We ran LDA on rescaled PBEsol geometries on the open step along [11-2] on the Ti-terminated (111) surface of N1 Ti1 [Fm-3m] (step one layer high on the unreconstructed (243) vicinal surface (terrace width 8.9 Å), edge termination ranked second in PBEsol energy at midway μ, least-coordinated atom Ti, 2-fold, same composition as bulk and terraces) (remark: such dipoles came out smaller than the few measured ones) and found that its step dipole moment per repeat unit (positive when it reduces the work function) is 0.964 D.
We ran DFT-PBEsol on atomic site-swapping disorder in Co2 Si1 [Pnma] (long-range order parameter S = 0.51 (S = 1 fully ordered, S = 0 fully random), ferromagnetic starting moments) (remark: any ferromagnetism of this host is weak, and may not be real; a cell changed shape, which a film might not allow) and found that its site-averaged absolute magnetic moment is 0.38 μ_B and its largest absolute magnetic moment on any atom is 1.59 μ_B.